Simulation summary

[MACE-MPA-0 (machine-learned potential)] NbO2 (space group C2/m), (100) surface, 18.4 Å film: surface energy = 1.0 J/m2
[PET-OMat-S+D3(BJ) (machine-learned potential)] ordered InP0.5As0.5 (space group #160): volume = 27 Å³/atom
[DFT-r2SCAN] Al3As2Sb(11-20) slab (space group #156), t_film = 4.1 Å: calculated band gap = 2.1 eV
[DFT-PBE] AlCl3, sheet: lattice constant a = 6.021 Å, height between the outermost atoms = 2.682 Å
[DFT-r2SCAN] ordered ZnSe0.75Te0.25 (space group #156), substitutional Cl on the Se site (site 1 of 3), 8.33% Cl-doped: calculated widest gap near the Fermi level = 0.889 eV, calculated gap between filled and empty levels = 0.000 eV
[DFT-PBEsol] ordered Al0.75Ga0.25P (space group #8): shortest distance between two atoms = 2.361 Å
[DFT-r2SCAN] cubic SrTiO3 (space group Pm-3m), La substituting for Sr, 1 in 8: lattice constant a = 3.916 Å, mean distance from the doped site to its 12 nearest neighbours = 2.724 Å, change in volume per atom = 0.238 %
[rev-vdW-DF2] Sn2Ge2SeS2Te (space group #6): energy of formation = -0.3 eV/atom
[GFN1-xTB (tight binding)] NbW2S4Se2 (space group #8): density of states within about 0.4 eV of the Fermi level = 0.435 states/eV per atom
[PW91] TiS, (11-20) film, about 11 Å thick, with Te for the outermost S: work function = 3.7 eV
[GFN1-xTB (tight binding)] W2MoReSe8 (space group #25) (remark: doubtful: it relaxed to a cell whose proportions differ from the given one's by over 8%): density of states within about 0.4 eV of the Fermi level = 0.246 states/eV per atom
[MS2] OsFe3B4 (space group #6): calculated band gap = 0.0 eV
[DFT-PBE] Si3Ge2C3 (space group #35), substitutional P on the Si site (next to 3 C and 1 Si), 8.33% P-doped: lattice constant a = 6.684 Å, lattice constant b = 6.789 Å, lattice constant c = 4.779 Å, mean distance from the doped site to its 4 nearest neighbours = 1.968 Å, change in volume per atom = -0.556 %
[DFT-PBEsol] rhombohedral Bi(11-20) slab (space group #166), t_film = 11.3 Å: work function = 4.3 eV; vs experiment: Bi (α-As type, R-3m): work function 4.3 eV
[DFT-PBEsol] WMo2 (space group #164), substitutional Cr on the W site, 11.1% Cr-doped: density of states within about 0.4 eV of the Fermi level = 0.630 states/eV per atom
[rSCAN] GaAs (space group #194): calculated band gap = 0.0 eV; vs experiment: GaAs (phase not stated): band gap 1.42 eV (298 K, direct, intrinsic)